Task: estimate the GGA-PBEsol result for monoclinic YScSe$_{2}$O$_{6}$F$_{2}$ in Pm, No. 6.
Answer: lowest optical-branch frequency at the BZ center (negative for an imaginary mode) 54.31 1/cm, orientationally averaged electronic relative permittivity ε$_{r}$,∞ 3.299 and static refractive index n(0) averaged over directions 1.816

Task: estimate the HSE result for RbTl2NbSe4 in I-42m (at 2 GPa).
Answer: lowest optical-branch frequency at the BZ center (negative for an imaginary mode) 26.33 1/cm

Task: estimate the GGA-PBEsol result for rhombohedral CaLaNO in R3m, No. 160.
Answer: lowest optical-branch frequency at the BZ center (negative for an imaginary mode) 120.5 1/cm, orientationally averaged electronic relative permittivity ε$_{r}$,∞ 6.172, mean phonon thermal conductivity κ$_{ph}$ at a temperature of 300 K 4.552 W/m-K, lattice thermal conductivity κ$_{⊥}$ (normal to c) at 300 K 5.093 W/m-K, phonon thermal conductivity along the c-axis at 300 K 3.469 W/m-K and κ$_{l}$,avg (300 K, no isotope scattering) 4.562 W/m-K

Task: estimate the r²SCAN result for tetragonal BaEu$_{3}$Zn$_{2}$ in P4mm, No. 99.
Answer: lowest optical-branch frequency at the BZ center (negative for an imaginary mode) 33.72 1/cm

Q: What does PET-OMAD-S (machine-learned potential) give for tetragonal Cu$_{2}$ZnPbS$_{4}$ in I$\bar{4}$2m, No. 121?
A: The lowest optical-branch frequency at the BZ center (negative for an imaginary mode) is 69.94 1/cm, the mean phonon thermal conductivity κ$_{ph}$ at a temperature of 300 K is 6.797 W/m-K, the lattice thermal conductivity κ$_{⊥}$ (normal to c) at 300 K is 7.476 W/m-K, the phonon thermal conductivity along the c-axis at 300 K is 5.438 W/m-K and the κ$_{l}$,avg (300 K, no isotope scattering) is 6.859 W/m-K.

Q: What does GGA-PBEsol give for rhombohedral Al$_{3}$B$_{4}$N$_{7}$ in R3m, No. 160?
A: The lowest optical-branch frequency at the BZ center (negative for an imaginary mode) is 110.4 1/cm, the orientationally averaged electronic relative permittivity ε$_{r}$,∞ is 4.889, the mean phonon thermal conductivity κ$_{ph}$ at a temperature of 300 K is 54.30 W/m-K, the lattice thermal conductivity κ$_{⊥}$ (normal to c) at 300 K is 58.18 W/m-K, the phonon thermal conductivity along the c-axis at 300 K is 46.55 W/m-K and the κ$_{l}$,avg (300 K, no isotope scattering) is 55.70 W/m-K.

Task: estimate the r²SCAN result for monoclinic Ca$_{2}$WSe$_{5}$ in C2, No. 5.
Answer: lowest optical-branch frequency at the BZ center (negative for an imaginary mode) 34.78 1/cm

Task: estimate the GGA-PBEsol result for trigonal CsInRuH$_{6}$ in P312, No. 149.
Answer: lowest optical-branch frequency at the BZ center (negative for an imaginary mode) 36.55 1/cm

Q: What does PET-MAD-S 1.6 (machine-learned potential) give for rhombohedral Mg$_{6}$ZnSe$_{3}$Te$_{4}$ in R3m, No. 160?
A: The lowest optical-branch frequency at the BZ center (negative for an imaginary mode) is 21.36 1/cm.

Task: estimate the GGA-PBEsol result for tetragonal Ba$_{2}$CrTaSO$_{5}$ in I4mm, No. 107 (remark: not the ground state).
Answer: lowest optical-branch frequency at the BZ center (negative for an imaginary mode) 41.75 1/cm

Task: estimate the r²SCAN result for C15 TiCo$_{2}$ in Fd$\bar{3}$m, No. 227 ([001], [110] shear strain component = +5.4%).
Answer: lowest optical-branch frequency at the BZ center (negative for an imaginary mode) -55.54 1/cm

Q: What does PET-OMat-S (machine-learned potential) give for SnGe4C in I-4m2 (at 2 GPa)?
A: The lowest optical-branch frequency at the BZ center (negative for an imaginary mode) is 51.54 1/cm.

Task: estimate the vdW-DF3-opt1 result for tetragonal ordered Cs$_{1.5}$Rb$_{0.5}$Te in P$\bar{4}$m2, No. 115 (biaxially strained by +0.75% in the (001) plane).
Answer: lowest optical-branch frequency at the BZ center (negative for an imaginary mode) 36.90 1/cm

Q: What does GGA-PBEsol give for cubic AlVO$_{4}$ in F$\bar{4}$3m, No. 216?
A: The lowest optical-branch frequency at the BZ center (negative for an imaginary mode) is 12.13 1/cm.

Q: What does GGA-PBEsol give for hexagonal ScW$_{2}$B$_{6}$ in P6/mmm, No. 191?
A: The lowest optical-branch frequency at the BZ center (negative for an imaginary mode) is 133.2 1/cm.

Task: estimate the HSE result for tetragonal Hf$_{3}$Ru$_{2}$Pt in P4/mmm, No. 123.
Answer: lowest optical-branch frequency at the BZ center (negative for an imaginary mode) 58.84 1/cm